Simulation summary

## Ru₆PdNiSi₄ in Pm, ε_biax = -2.25% in the (001) plane
GGA-PBE results
a-axis lattice constant: 5.172 Å
unit cell dimension b: 3.920 Å
cell length c: 7.642 Å
density: 9.473 g/cm3
mean nearest-neighbour (NN) spacing: 2.419 Å
minimum first-shell distance around Ni: 2.427 Å

## Rb₃Mn₂F₉ in P6₃/mmc
PBE+U results
a-axis lattice constant: 6.136 Å
cell length c: 15.15 Å

## MgZn4S4Se in R3m, +1.5% uniaxial strain along [1-100]
LDA results
a-axis lattice constant: 3.862 Å
cell length c: 46.94 Å
density: 4.094 g/cm3
mean nearest-neighbour (NN) spacing: 2.322 Å
minimum first-shell distance around Zn: 2.297 Å
largest Zn–ligand distance in the first coordination shell: 2.412 Å

## Cu₂Co₃Ni₃ in R3̄m, under 10 GPa pressure
GGA-PBE results
a-axis lattice constant: 3.931 Å
cell length c: 19.19 Å
density: 9.310 g/cm3
mean nearest-neighbour (NN) spacing: 2.394 Å
minimum first-shell distance around Ni: 2.387 Å
largest Ni–ligand distance in the first coordination shell: 2.410 Å

## Sc₃V₂Si₃ in P6₃/mcm
GGA-PBE results
a-axis lattice constant: 7.649 Å
cell length c: 5.181 Å

## ordered Sn₀.₅Ge₀.₅N in Ima2, ε_biax = -3% in the (010) plane
GGA-PBE results
a-axis lattice constant: 5.537 Å
unit cell dimension b: 7.958 Å
cell length c: 4.999 Å
density: 6.614 g/cm3
mean nearest-neighbour (NN) spacing: 1.951 Å
minimum first-shell distance around N: 1.826 Å

## BaFe₂B₂O₇ in Cmcm
PBE+U results
a-axis lattice constant: 12.16 Å
unit cell dimension b: 8.740 Å
cell length c: 5.926 Å

## ordered Rb₀.₅K₀.₅Au in Fm3̄m, under 4 GPa pressure
GGA-PBEsol results
a-axis lattice constant: 7.511 Å
density: 8.129 g/cm3
mean nearest-neighbour (NN) spacing: 3.252 Å
minimum first-shell distance around K: 3.252 Å
largest K–ligand distance in the first coordination shell: 3.252 Å
relative volume change: -14.27 %

## Ti₂CN in R3̄m
LDA results
a-axis lattice constant: 2.982 Å
cell length c: 14.65 Å
density: 5.377 g/cm3
mean nearest-neighbour (NN) spacing: 2.109 Å

## InSc3N4 in Pmm2, +2% biaxial strain in the (001) plane
r²SCAN results
a-axis lattice constant: 3.801 Å
unit cell dimension b: 4.643 Å
cell length c: 6.318 Å
density: 4.552 g/cm3
mean nearest-neighbour (NN) spacing: 2.132 Å
minimum first-shell distance around Sc: 2.089 Å

## ferrous sulfide (FeS) in P6₃/mmc
GGA-PBE results
a-axis lattice constant: 3.332 Å
cell length c: 5.093 Å
density: 5.961 g/cm3
mean nearest-neighbour (NN) spacing: 2.307 Å
shortest Fe nearest-neighbor distance: 2.307 Å
expt.: FeS (troilite, P-62c): density = 4.83 g/cm³ (298 K, X-ray cell volume)

## Au2BiSbS4 in Cc
GGA-PBE results
a-axis lattice constant: 18.83 Å
unit cell dimension b: 4.214 Å
cell length c: 14.26 Å
density: 5.210 g/cm3
mean nearest-neighbour (NN) spacing: 2.395 Å
lattice angle β of the conventional cell: 106.0 degrees

## carbon (C) in R3̄m, ε_biax = +1% in the (0001) plane
rev-vdW-DF2 results
a-axis lattice constant: 2.493 Å
density: 2.185 g/cm3
mean nearest-neighbour (NN) spacing: 1.439 Å
minimum first-shell distance around C: 1.439 Å
largest C–ligand distance in the first coordination shell: 1.439 Å
(0001) out-of-plane strain: 0.323 %
expt.: unstrained C (phase not stated): density = 3.5 g/cm³ (293 K, higher of two allotrope values)

## β-Si3N4 in P63/m, started as P63/m
GGA-PBEsol results
a-axis lattice constant: 7.627 Å
cell length c: 2.911 Å
density: 3.177 g/cm3
mean nearest-neighbour (NN) spacing: 1.737 Å
shortest Si nearest-neighbor distance: 1.734 Å
expt.: a = 7.606, c = 2.909 Å (β), density = 3200 kg/m³ (β)

## AlB₃N₄ in R3m, under 1.5 GPa pressure
GGA-PBE results
a-axis lattice constant: 2.707 Å
cell length c: 26.69 Å
density: 3.396 g/cm3
mean nearest-neighbour (NN) spacing: 1.581 Å
minimum first-shell distance around B: 1.527 Å
largest B–ligand distance in the first coordination shell: 1.651 Å

## ordered Mg₀.₅Zn₀.₅O in R3m, under 6 GPa pressure
GGA-PBE results
a-axis lattice constant: 3.223 Å
cell length c: 15.66 Å
density: 4.302 g/cm3
mean nearest-neighbour (NN) spacing: 1.961 Å
minimum first-shell distance around Zn: 1.974 Å
largest Zn–ligand distance in the first coordination shell: 1.983 Å